Task: estimate the HSE06 on r2SCAN geometries result for an O atom (bonded to 2 In and 1 Zn at 1.91 to 2.12 Å) in amorphous In-Zn oxide (In:Zn = 1:2) (defect-free, quenched sample 4) (remark: such values missed their lab check; a learned potential made the glass).
Answer: ¹⁷O quadrupolar coupling constant C_Q 5.80 MHz

Q: What does HSE06 on r2SCAN geometries give for an O atom (bonded to 2 In, 1 Ga and 1 Zn; 3.23 Å from the defect) at an O vacancy with one H 4.3 Å away (charge +1; as H on metal; the missing O was bonded to 3 Ga and 1 Zn; the metals nearest to the vacant site are Ga at 2.1 Å, Zn at 2.2 Å, Ga at 2.4 Å, Ga at 2.5 Å and Ga at 3.1 Å) in amorphous InGaZnO4 with a low mass density of 5.53 g cm⁻³ (remark: such values missed their lab check; a learned potential made the glass; the structure isn't a minimum in HSE06)?
A: The ¹⁷O quadrupolar coupling constant C_Q is 3.72 MHz.

Task: estimate the LAK on r2SCAN geometries result for an O atom (bonded to 2 In and 1 Ga; 2.93 Å from the defect) at an O vacancy holding one H (charge +1; as H on metal; the missing O was bonded to 2 In and 1 Ga; nearest metals Ga at 1.9 Å, In at 2.7 Å, Ga at 3.0 Å, Ga at 3.2 Å and In at 3.2 Å) in amorphous In-Ga-O with In:Ga = 1:2 (remark: such values missed their lab check; a learned potential made the glass).
Answer: ¹⁷O quadrupolar coupling constant C_Q 5.50 MHz

Q: What does LAK on r2SCAN geometries give for an O atom (bonded to 1 In, 1 Ga and 1 Zn; 3.41 Å from the defect) at an O vacancy (charge 0; the missing O was bonded to 2 Ga and 1 Zn; nearest metals Ga at 1.6 Å, Zn at 1.7 Å, Ga at 2.2 Å, Ga at 2.6 Å and In at 3.3 Å) in amorphous InGaZnO_x (In/Ga/Zn molar ratio 1/4/1) (remark: such values missed their lab check; a learned potential made the glass)?
A: The ¹⁷O quadrupolar coupling constant C_Q is -3.73 MHz.

Q: What does LAK on r2SCAN geometries give for an O atom (bonded to 1 In and 3 Zn; 3.29 Å from the defect) at an O vacancy holding one H (charge +1; as H on metal; the missing O was bonded to 1 In and 2 Zn; nearest metals Zn at 1.8 Å, Zn at 1.9 Å, In at 2.0 Å, In at 3.2 Å and In at 3.7 Å) in amorphous In-Zn-O with In:Zn = 5:1 (remark: such values missed their lab check; a learned potential made the glass)?
A: The ¹⁷O quadrupolar coupling constant C_Q is 3.03 MHz.

Q: What does r2SCAN give for an O atom (bonded to 2 Ga and 1 Zn; 2.24 Å from the defect) at interstitial H (charge -1; as a hydroxyl; nearest metals Ga at 2.4 Å, Ga at 2.7 Å, Ga at 2.7 Å, In at 2.7 Å and In at 2.8 Å) in amorphous InGaZnO_x (In/Ga/Zn molar ratio 1/3/2) (remark: such values missed their lab check; a learned potential made the glass; metals trap two of the electrons, and in HSE06 such forms are almost never as stable as charge +1)?
A: The ¹⁷O quadrupolar coupling constant C_Q is 4.30 MHz and the EFG tensor asymmetry is 0.31.

Q: What does r2SCAN give for an O atom (bonded to 1 In and 3 Ga; 3.54 Å from the defect) at an O vacancy (charge +2; the missing O was bonded to 3 Ga; nearest metals Ga at 2.0 Å, Ga at 2.0 Å, Ga at 2.3 Å, Ga at 2.8 Å and Ga at 3.0 Å) in amorphous In-Ga-O with In:Ga = 1:5 (remark: such values missed their lab check; a learned potential made the glass)?
A: The ¹⁷O quadrupolar coupling constant C_Q is 2.88 MHz and the EFG tensor asymmetry is 0.61.

Q: What does r2SCAN give for an O atom (bonded to 2 Ga and 1 Zn; 2.74 Å from the defect) at interstitial H (charge -1; as a hydroxyl; nearest metals Ga at 2.5 Å, Ga at 2.5 Å, Ga at 2.5 Å, Zn at 2.6 Å and Ga at 3.2 Å) in amorphous Ga-Zn-O with Ga:Zn = 5:1 (remark: such values missed their lab check; a learned potential made the glass; metals trap two of the electrons)?
A: The ¹⁷O quadrupolar coupling constant C_Q is 5.41 MHz and the EFG tensor asymmetry is 0.75.

Q: What does LAK on r2SCAN geometries give for an O atom (bonded to 2 In and 1 Ga; to 2 In and 2 Ga without the defect; 2.90 Å from the defect) at interstitial H (charge -1; as a hydroxyl; nearest metals Zn at 2.2 Å, Zn at 2.4 Å, Zn at 2.5 Å, In at 3.0 Å and In at 3.1 Å) in amorphous InGaZnO_x (In/Ga/Zn molar ratio 3/2/1) (remark: such values missed their lab check; a learned potential made the glass; the structure isn't a minimum in HSE06; it may ionize in a larger cell; metals trap two of the electrons, and in HSE06 such forms are almost never as stable as charge +1)?
A: The ¹⁷O quadrupolar coupling constant C_Q is 4.20 MHz.

Task: estimate the r2SCAN result for an O atom (bonded to 1 Ga and 2 Zn at 1.82 to 1.94 Å) in amorphous InGaZnO_x (In/Ga/Zn molar ratio 1/1/2) (defect-free, melt-quenched sample 7) (remark: such values missed their lab check; a learned potential made the glass).
Answer: ¹⁷O quadrupolar coupling constant C_Q 5.44 MHz and EFG tensor asymmetry 0.51

Q: What does LAK on r2SCAN geometries give for an O atom (bonded to 2 In and 2 Ga; 3.18 Å from the defect) at an O vacancy (charge +2; the missing O was bonded to 4 In; nearest metals In at 1.8 Å, In at 2.3 Å, In at 2.5 Å, In at 2.8 Å and Ga at 3.5 Å) in amorphous In-Ga-O with In:Ga = 2:1 (remark: such values missed their lab check; a learned potential made the glass; includes a lasting rearrangement of the glass)?
A: The ¹⁷O quadrupolar coupling constant C_Q is 2.85 MHz.

Q: What does HSE06 on r2SCAN geometries give for an O atom (bonded to 3 Ga; 3.68 Å from the defect) (the lower in coupling of 2 such) at an O vacancy (charge 0; the missing O was bonded to 4 Ga; nearest metals Ga at 2.0 Å, Ga at 2.1 Å, Ga at 2.3 Å, Ga at 2.3 Å and Ga at 3.1 Å) in glassy Ga2O3 (remark: such values missed their lab check; a learned potential made the glass)?
A: The ¹⁷O quadrupolar coupling constant C_Q is 5.07 MHz.